compound & symmetry & system & functional & remark & result \\
\hline
amorphous indium-zinc oxide (1:3 In:Zn) & - & O atom (bonded to 4 Zn; 2.98 Å from the defect) at an O vacancy (charge +2; the missing O was bonded to 1 In and 4 Zn; nearest metals Zn at 2.0 Å, Zn at 2.0 Å, In at 2.3 Å, Zn at 2.8 Å and Zn at 2.9 Å) & LAK on r2SCAN geometries & such values missed their lab check; a learned potential made the glass & quadrupole coupling C_Q of ¹⁷O -2.50 MHz \\
cyclo[C(C)CCHC(CC)CHCH] adsorbed on Ru(0001) precovered with 9.8 O per nm² & - & slab area 1.02 × 10⁻¹⁴ cm² per cell & rev-vdW-DF2 & the layer rearranges into a higher form than its reference, and a lower one may exist & shortest bond from adsorbate C to surface Ru 1.98 Å; longest C-C bond length within the adsorbate 1.51 Å \\
an isolated pair of neutral K and Tc atoms & - & lowest electronic state found, relative to the separate atoms & scalar-relativistic CCSD(T) & not checked against measurements; less sure, as one determinant describes the pair poorly & interaction energy (2.4 Å apart) 0.399 eV; interaction energy (2.6 Å apart) -0.103 eV \\
glassy SiO2 & - & reaction Si-O + CH3OH → Si-OCH3 + H-O of one molecule with one Si-O bond, single 1.64 Å bond picked for low TS energy, attacked Si 4-fold coordinated by O, leaving O 2-fold coordinated by Si, bond angle at that O 128° & r2SCAN+rVV10 & a learned potential made the glass & calculated gap of the cell at Γ (before the molecule comes) 6.23 eV; calculated gap of the cell at Γ (with the molecule beside it, before it reacts) 4.57 eV; calculated gap of the cell at Γ (at the transition state) 6.09 eV; calculated gap of the cell at Γ (in the product) 5.92 eV \\
elementary step Ir(C2H5)F5* + H* → IrF5* + C2H6* on Al/Ir-terminated IrAl(110) & - & - & rev-vdW-DF2 & this method missed its lab check; only an estimate, as no saddle converged & activation barrier from the separately adsorbed reactants 1.09 eV \\
a-Si3N4 surface bearing 4.3 NH2 groups and 4.3 NH groups per nm² & - & reaction Mo(C6H6)2 → Mo(C6H6)* + C6H6 at a full inhibitor layer of acetic acid (bound by AcOH + NH2* → C2H3O2* + NH3; 4.3 per nm²), less one molecule per cell,, 1.16 nm² of surface per supercell & optB88-vdW//r2SCAN+rVV10 & not checked against measurements; a structure isn't fully relaxed; its edge-sharing tetrahedra may be unusually reactive; one patch of a glass that a learned potential made; the slab has a lower form & reaction energy (from the separated reactants to the adsorbed products) 0.29 eV; reaction energy (from the separated reactants to the separated products) 0.88 eV \\
substitutional N at a top-layer Al site of the Al/Sc-terminated Al3Sc(111) surface & - & N displaced from the lattice site after relaxation & BEEF-vdW on rescaled rev-vdW-DF2 geometries & the same calculation in rev-vdW-DF2 missed its lab check on pure metals & substitution energy (N taken from gaseous NH3 minus 3/2 H2, Al returned to solid Al) 0.52 eV; segregation energy (from the like site 4.9 Å deep, negative if this site is favored) -0.63 eV \\
amorphous indium-zinc oxide (1:1 In:Zn) & - & O atom (neighbours Zn at 1.91 Å (which has 4 O), Zn at 1.97 Å (3 O), In at 2.18 Å (5 O), In at 2.48 Å (6 O); 3.02 Å from the defect) at interstitial H (charge -1; as H on metal; nearest metals Zn at 1.6 Å, Zn at 1.8 Å, In at 2.6 Å, In at 2.8 Å and Zn at 3.2 Å) & HSE06 ΔSCF on r2SCAN geometries & not checked against measurements; a learned potential made the glass; usually not the lowest form at this charge; includes a lasting rearrangement of the glass; without the cell's charged background, about 0.2 eV higher per unit of positive charge & core-level O 1s binding-energy shift (relative to its element's mean in the defect-free film) 0.13 eV \\
surface reaction H2O_ad → OH_ad + H_ad on Si-terminated CoSi2(111) in the presence of 10.8 coadsorbed O per nm² & - & slab area 1.12 × 10⁻¹⁴ cm² per cell & harmonic transition-state theory on rev-vdW-DF2 & this method missed its lab check on clean surfaces' barriers; the surface itself rearranges; the layer rearranges into a lower form than its reference; the layer has a lower arrangement that the search missed; the barrier may be too high, as the path starts above the reactants' lowest state; counts from the reactant's rearranged layer; the top may be too high, as its layer is in a higher form than the reactant's; may include a further rebuilding of the surface; may be too fast, as any rise to the separated fragments isn't counted & log10 of the forward rate constant in s⁻¹ (200 °C) -2.8; log10 of the forward rate constant in s⁻¹ (300 °C) -0.1; log10 of the forward rate constant in s⁻¹ (400 °C) 1.8 \\
gas-phase reaction SnCl2(NH2)2 → SnCl2(NH2) + NH2 & - & - & a collision-limit estimate on r2SCAN-D4//PBE0-D3(BJ) & not checked against measurements & log10 of an upper bound on the high-pressure rate constant in s⁻¹ (200 °C) -11.6; log10 of an upper bound on the high-pressure rate constant in s⁻¹ (300 °C) -6.4; log10 of an upper bound on the high-pressure rate constant in s⁻¹ (400 °C) -2.7 \\
low-density amorphous InGaZnO4 (5.53 g/cm³) & - & O atom (bonded to 1 In, 2 Ga and 1 Zn; 2.93 Å from the defect) at an O vacancy holding two H (charge 0; as two H on metals; the missing O was bonded to 1 In and 2 Ga; nearest metals Ga at 1.6 Å, In at 2.2 Å, Ga at 2.5 Å, Zn at 2.9 Å and Ga at 3.6 Å) & HSE06 on r2SCAN geometries & such values missed their lab check; a learned potential made the glass & quadrupole coupling C_Q of ¹⁷O 2.46 MHz \\
aqueous cleavage of the Si-Si bond of Si(AsH2)(SiH3)(OH)-SiH3 (a cluster model of silicon with arsenic) by F⁻ & - & 3 extra explicit H2O, [etchant] = 1 M, associative pathway & ωB97M-V/C-PCM//B3LYP-D4 & this method missed its lab check; the change with temperature is unreliable & log10 of the Eyring rate per bond in s⁻¹ (80 °C, 1 mol/L of etchant) 2.8 \\
monoclinic HfO2 & P21/c & C on O's site next to F on O's site, charge +2, spin 1/2, on the O site with 3 Hf at a mean 2.08 Å and the O site with 3 Hf at a mean 2.08 Å, about C1 symmetry & HSE06 & - & net spin on all the C atoms 0.73 electrons; net spin on all the F atoms 0.01 electrons; net spin on all the Hf atoms 0.07 electrons; net spin on all the O atoms 0.19 electrons \\
the gas-phase dissociative electron attachment e⁻ + Be(OH)2 → Be(OH)⁻ + OH & - & - & PBE0-D3(BJ)//ωB97X-D3(BJ) & not checked against measurements & thermochemical threshold energy at 0 K 4.96 eV \\
MeSO3H adsorbed on Mo(110), with half a layer of O in threefold hollows (2×1) & - & coverage 0.89 per nm², intact & r2SCAN+rVV10 & not checked against measurements; at best metastable, as a reacted form is lower in r2SCAN+rVV10 & adsorption energy (negative if bound) -1.27 eV \\
N interstitial at the Σ3 (111)[1-10] symmetric tilt grain boundary in CsCl-type NiAl & - & solute coverage of one atom per 0.57 nm² & PBEsol & not checked against measurements & segregation energy from an interstitial site in bulk NiAl (negative if bound) (most stable site) -1.16 eV \\
Si36N22C28H54 model of a-SiCN:H at 39 at% H & - & reaction Si-CH3 + HCl → Si-Cl + CH4 of one molecule with one Si-CH3 bond, at one 1.87 Å bond picked for a low transition state and for a low product, with the attacked Si bonded to 2 N and 2 C, and the leaving C to 3 H and 1 Si at angles of 110°, 111° and 113° to the bond, in the product & r2SCAN+rVV10 & the glass is a bond-switching model & distance from the attacked Si to the molecule's Cl 2.10 Å \\
hydroxylated monoclinic ZrO2(-111) with 4.5 bridging OH nm⁻² & - & reaction O-H* + Ru(EtCp)2 → O-Ru(EtCp)* + EtCpH (Ru(EtCp)2 = bis(ethylcyclopentadienyl)ruthenium) at a full inhibitor layer of trimethoxy(propyl)silane (bound by Si(nPr)(OMe)3 + H* → SiC5H13O2* + CH4O; 2.3 per nm²), less one molecule per cell,, 1.33 nm² of surface per supercell & HSE06-D3(BJ)//r2SCAN+rVV10 & not checked against measurements & transition-state energy (relative to the separated reactants) 1.74 eV; activation barrier (from the adsorbed state) 3.12 eV; shift of the transition-state energy by the inhibitor (inhibited less uninhibited surface, each at its best site) 0.96 eV; reaction energy (from the separated reactants to the adsorbed products) 1.27 eV; reaction energy (from the separated reactants to the separated products) 0.88 eV \\
gas-phase dissociative electron attachment e⁻ + ScEtCl2 → ScCl2 + C2H5⁻ & - & - & ωB97M-V//ωB97X-D3(BJ) & not checked against measurements; unsure, as CCSD(T) disagrees & thermochemical threshold energy at 0 K 3.10 eV \\
Si3H8 adsorbed on Si-terminated ZrSi2(021) (axes c < a < b) & - & - & detailed balance with unit sticking on optB88-vdW//rev-vdW-DF2 & the same calculation in rev-vdW-DF2 missed its lab check on binding energies; a pose with a barely broken bond is lower; some starts fell apart, so it may be short-lived & log10 of the desorption rate constant in s⁻¹ (200 °C) 9.6; log10 of the desorption rate constant in s⁻¹ (300 °C) 11.0; log10 of the desorption rate constant in s⁻¹ (400 °C) 11.9 \\
a 4-layer stack of H-MoTe2 in AbA BcB CaC AcA stacking & - & sites lettered from the bottom, anions in capitals & LDA & not checked against measurements; the LDA lacks long-range dispersion & interlayer binding energy (per interface) 14.30 meV/Å² \\
S-substitutional Mn in freestanding ML 2H-WS2 & - & - & r2SCAN+rVV10 & such values missed their lab check & transition level above valence band (+1/0) 0.04 eV; transition level below conduction band (+1/0) 1.93 eV; transition level relative to the vacuum level (+1/0) -5.91 eV; transition level above valence band (0/-1) 2.02 eV; transition level below conduction band (0/-1) -0.05 eV; transition level relative to the vacuum level (0/-1) -3.93 eV \\
a single B adatom on Cu(111) & - & - & PBEsol & the same calculation in r2SCAN+rVV10 missed its lab check on barriers & hopping diffusion barrier in the easiest direction 0.065 eV \\
cleavage of the Si-O bond in the hydrogen silsesquioxane model cluster SiH2(OSiH3)-OSiH3 by aqueous H3PO4 & - & 3 extra explicit H2O, [etchant] = 1 M, associative pathway & ωB97M-V/C-PCM//B3LYP-D4 & this method missed its lab check & Gibbs energy barrier at 25 °C (largest rise from the reactants or any minimum reached first) 77.7 kJ/mol; log10 of the Eyring rate per bond in s⁻¹ (25 °C, 1 mol/L of etchant) -0.8 \\